Simulation summary

Calculations on monoclinic La4P2SeBr [No. 10] with r²SCAN+rVV10 yield a ⟨V_Bader⟩(La) of 23.6 Å³, a ⟨V_Bader⟩(P) of 31.6 Å³, a ⟨V_Bader⟩(Se) of 34.8 Å³ and a ⟨V_Bader⟩(Br) of 32.4 Å³.
With r2SCAN, we obtain for orthorhombic TbOsB4 [No. 55] a R(450 nm) of 42 %, a R(550 nm) of 39 %, a R(633 nm) of 39 % and a R(650 nm) of 39 %.